Computed values

Ti3CuZn2 (space group P4/mmm), neutral vacancy on the titanium sublattice (VTi) (next to 4 Cu, 4 Ti and 4 Zn), 24-atom cell
functional: DFT-HSE06
density of states within about 0.4 eV of the Fermi level: 0.798 states/eV per atom

MgIr2O6 (space group P42/mnm)
functional: vdW-DF-cx
density of states within about 0.4 eV of the Fermi level: 0.505 states/eV per atom

Nb2IrSi2 (space group C2/m), neutral hydrogen interstitial (H_i), 30-atom cell
functional: optB88-vdW
density of states within about 0.4 eV of the Fermi level: 0.482 states/eV per atom

BaCaPtAl (space group R3m), strontium-for-barium substitution (SrBa), 1 in 7
functional: DFT-r2SCAN
density of states within about 0.4 eV of the Fermi level: 0.847 states/eV per atom

WSnS4 (space group P1)
functional: HSEsol
density of states within about 0.4 eV of the Fermi level: 0.277 states/eV per atom

HfPd9Sn2 (space group P4/mmm), zinc-for-tin substitution (ZnSn), 1 in 4
functional: DFT-PBEsol
density of states within about 0.4 eV of the Fermi level: 0.470 states/eV per atom

La4RhPd (space group P4/mcc), neutral O interstitial, 24-atom cell
functional: DFT-PBEsol
remark: doubtful: the average over energy may be far from the value at the Fermi level itself, and can even change the other way
density of states within about 0.4 eV of the Fermi level: 1.122 states/eV per atom

Zr4Fe2As3 (space group Amm2)
functional: DFT-PBEsol
density of states within about 0.4 eV of the Fermi level: 0.737 states/eV per atom
spin polarisation near the Fermi level: -34.39 %
shear modulus (Hill average): 76.86 GPa
Young's modulus (Hill average): 197.5 GPa
highest zone-centre vibration of the computed cell: 293.1 cm⁻¹
largest spin moment on one atom: 1.498 μB

Pt3GaO8 (space group R-3m)
functional: HSE06+D3(BJ)
density of states within about 0.4 eV of the Fermi level: 0.421 states/eV per atom

SrIr2As2 (space group I4/mmm)
functional: DFT-PBEsol
density of states within about 0.4 eV of the Fermi level: 0.421 states/eV per atom

Fe5Co3B4 (space group Cm), neutral vacancy on the boron sublattice (VB) (next to 2 B, 1 Co and 7 Fe), 36-atom cell
functional: HSEsol
density of states within about 0.4 eV of the Fermi level: 0.293 states/eV per atom
spin polarisation near the Fermi level: -33.32 %
net spin moment of the cell: 53.42 μB
largest spin moment on one atom: 3.082 μB

cubic dizirconium carbide (space group Fd-3m)
functional: DFT-PBEsol
density of states within about 0.4 eV of the Fermi level: 0.451 states/eV per atom

Sc3ZrCo8 (space group R3m), neutral Co vacancy (site 2 of 4), 36-atom cell
functional: DFT-PBEsol
remark: doubtful: the cells may be in different spin or electronic states, so their differences needn't come from the stated change
density of states within about 0.4 eV of the Fermi level: 1.266 states/eV per atom

ZrIr2Zn (space group Fm-3m), neutral vacancy on the iridium sublattice (VIr), 32-atom cell
functional: DFT (LDA)
density of states within about 0.4 eV of the Fermi level: 0.291 states/eV per atom

Ca2Mg3Ga (space group R-3m)
functional: DFT-PBEsol
density of states within about 0.4 eV of the Fermi level: 0.630 states/eV per atom
shear modulus (Hill average): 22.60 GPa
Young's modulus (Hill average): 55.85 GPa
elastic constant C11: 65.29 GPa
elastic constant C12: 20.64 GPa
elastic constant C13: 18.11 GPa

MgMnAu14 (space group P4/mmm), neutral Au vacancy (site 2 of 5), 32-atom cell
functional: DFT-r2SCAN
density of states within about 0.4 eV of the Fermi level: 0.311 states/eV per atom
spin polarisation near the Fermi level: -8.11 %
net spin moment of the cell: 9.378 μB
largest spin moment on one atom: 4.483 μB